Within HSE06 on r2SCAN+rVV10 geometries, the P42/nmc tetragonal polymorph of HfO2 with 1.56% of the anion sites substituted by N and 1.56% by H (stress-free, Hf32O62NH cell) (remark: not checked against measurements) is found to have a theoretical band gap (counting any defect levels) of 5.48 eV.

Within HSE06 on r2SCAN+rVV10 geometries, N/F anion-codoped Pca21 Hf0.5Zr0.5O2, N on 3.12% and F on 3.12% of the anion sublattice (stress-free, one quasi-random Hf16Zr16O60N2F2 cell, lowest unconstrained path found for polarization reversal in 32 formula units) is found to have a theoretical band gap (at the transition state) of 5.16 eV.

Within HSE06 on r2SCAN+rVV10 geometries, m-ZrO2 (space group P21/c) with Al on 12.5% of the cations and 3.12% of the O sites vacant for charge compensation, dopants filling successive adjacent cation planes perpendicular to the polar phase's a axis (stress-free, Zr28Al4O62 cell) (remark: not checked against measurements) is found to have a theoretical band gap (counting any defect levels) of 5.17 eV.

Mg-Ge co-doped wurtzite AlN with 4.17% Mg and 4.17% Ge on the cation sites (stress-free, one quasi-random Al44Mg2Ge2N48 cell, lowest unconstrained path found for polarization reversal in 48 formula units) was studied in HSE06 on r2SCAN+rVV10 geometries, where its theoretical band gap (at the transition state) equals 4.76 eV.

Within HSE06 on r2SCAN+rVV10 geometries, Mg-Zr co-doped wurtzite AlN with 16.7% Mg and 16.7% Zr on the cation sites ((0001) film at +2% biaxial strain, one quasi-random Al32Mg8Zr8N48 cell, lowest unconstrained path found for polarization reversal in 48 formula units) is found to have a theoretical band gap (at the transition state) of 3.05 eV.

a 6-layer MoS2 film with stacking AbA BcB AbA CaC BcB CaC, lettered from the bottom (sites lettered from the bottom, anions in capitals) was studied in HSE06 on r2SCAN+rVV10 geometries (remark: not checked against measurements), where its theoretical band gap equals 1.42 eV.

(La, Ta):Hf0.5Zr0.5O2, antipolar orthorhombic Pbca, La/(all cations) = 6.25%, Ta/(all cations) = 6.25% (clamped to the polar phase's (001) plane at -2% biaxial strain, in its own lowest orientation, one quasi-random Hf14Zr14La2Ta2O64 cell) was studied in r2SCAN+rVV10 (remark: not checked against measurements), where its theoretical band gap (counting any defect levels) equals 4.00 eV.

Within HSE06 on r2SCAN+rVV10 geometries, (Ca, Nb):ZrO2, antipolar orthorhombic Pbca, Ca/(all cations) = 3.12%, Nb/(all cations) = 6.25% (stress-free, one quasi-random Zr29Nb2CaO64 cell) (remark: not checked against measurements) is found to have a theoretical band gap (counting any defect levels) of 4.70 eV.

Within HSE06 on r2SCAN+rVV10 geometries, an NbOI2-type monolayer of NbOFCl (Cl and F on alternate bridges, with the metals paired across Cl) (relaxed from a polar start) (remark: not checked against measurements; another form is lower than the polar one) is found to have a theoretical band gap of 1.74 eV.

Within r2SCAN, the antipolar Pbca phase of HfO2 with La substituted on 6.25% of the cation sites and 1.56% of the O sites vacant for charge compensation (clamped to the polar phase's (001) plane at +3% biaxial strain, in its own lowest orientation, one quasi-random Hf30La2O63 cell) (remark: not checked against measurements) is found to have a theoretical band gap (counting any defect levels) of 4.52 eV.

Within LDA, (La, Li) co-doped anatase TiO2 (1 La_Ti + 1 Li_i in 16 f.u.) (lowest arrangement found, stress-free, space group P1) (remark: not checked against measurements) is found to have a theoretical band gap of 2.02 eV.

Within HSE06 on r2SCAN+rVV10 geometries, layered hexagonal (held flat) Al0.67Sc0.33N with P on 4.17% of the anion sites (stress-free, one quasi-random Al32Sc16P2N46 cell) (remark: this method missed its lab check) is found to have a theoretical band gap (counting any defect levels) of 2.55 eV.